DFT results

r²SCAN+rVV10 predicts that the reaction HfCl4 → HfCl3* + Cl* at a full inhibitor layer of acetic acid (bound by AcOH → C2H3O2* + ½ H2; 7.6 per nm²), less one molecule per cell, on clean (0001) surface of ruthenium (in-plane cell area 1.57 nm²) (remark: the inhibitors move aside, over an unknown barrier) has a d(Hf–Cl) of the reacting pair at the TS of 3.22 Å, a d(Hf–Ru) of the reacting pair at the TS of 3.83 Å and a d(Cl–Ru) of the reacting pair at the TS of 2.43 Å.